Calculated properties

HSE06 on r2SCAN geometries run on low-density a-InGaZnO4 model with ρ = 5.53 g·cm⁻³, O atom (bonded to 1 In, 1 Ga and 1 Zn; 2.78 Å from the defect) at an O vacancy holding two H (charge 0; as two H on metals; the missing O was bonded to 1 In and 2 Ga; nearest metals Ga at 1.6 Å, In at 2.2 Å, Ga at 2.5 Å, Zn at 2.9 Å and Ga at 3.6 Å) (remark: such values missed their lab check; a learned potential made the glass) finished: ¹⁷O quadrupole coupling C_Q (eQV_zz/h) = 5.56 MHz